Computed values

crystal & symmetry & system & theory & remark & result \\
\hline
cubic Ge₃P₄ & P4̄3m, cubic & (2 1 1)-oriented surface & r2SCAN & may be polar & surface energy 0.74 J/m2 \\
tetragonal Al₂GeTe & I4̄2d, tetragonal & - & r2SCAN & - & shear modulus 33 GPa; Young's modulus 82 GPa \\
rhombohedral ordered ZnSe₀.₂₅S₀.₇₅ & R3m, rhombohedral & - & a calculation of effective masses (r2SCAN on HSE06's structure, without spin-orbit coupling) & - & holes' distance to the next band at their edge 0.00 eV \\
monoclinic rubidium tellurite (Rb₂TeO₃) & C2/m, monoclinic & - & HSE06 & - & calculated band gap 4.84 eV \\
hexagonal Hf₄C₃Sb & P6₃/mmc, hexagonal & - & r2SCAN+rVV10 & - & bulk modulus 193 GPa \\
beta-MoB2 & R-3m & - & r2SCAN & - & phonon-limited resistivity at 300 K along the best direction in r2SCAN, with any correction for spin-orbit coupling 6.47 μΩ cm \\
tetragonal ordered CdSe₀.₈S₀.₂ & I4̄, tetragonal & - & r2SCAN & - & net moment 0.00 μB/atom \\
ScNi3Zn9 & C2/m & - & r2SCAN & - & resistivity at 300 K of a square wire 8 nm wide in r2SCAN, with any correction for spin-orbit coupling 33.6 μΩ cm; Drude lifetime of the electrons at 300 K in r2SCAN, with any correction for spin-orbit coupling 13.9 fs; phonon-limited resistivity at 77 K by Ziman's formula in r2SCAN, with any correction for spin-orbit coupling 3.40 μΩ cm; plasma energy in r2SCAN, with any correction for spin-orbit coupling 4.18 eV; rise of the phonon-limited resistivity with temperature at 300 K in r2SCAN, with any correction for spin-orbit coupling 0.357 % per K; ratio of the highest to the lowest resistivity by direction in r2SCAN, with any correction for spin-orbit coupling 1.55 \\
NaNiIO6 & P312 & (11-22) surface, no spin & r2SCAN+U & - & ionization energy 5.86 eV \\
ZnMo2O7 & P21 & - & r2SCAN & without LO-TO splitting & top optical phonon 988 cm-1 \\
monoclinic CaLaMnSbO₆ & Pc, monoclinic & - & HSE06 & - & calculated band gap 3.17 eV \\
double perovskite Sr2AlTaO6 & Fm-3m & start: r²SCAN & GW (G0W0@r2SCAN) & - & calculated band gap 5.97 eV \\